ωB97X-D3(BJ) gives gaseous RuH2(PF3)4⁻ (doublet, anion of: dihydridotetrakis(trifluorophosphine)ruthenium) a lowest Hirshfeld spin population on one trifluorophosphine ligand of 0.01 and a highest Hirshfeld spin population on one trifluorophosphine ligand of 0.86.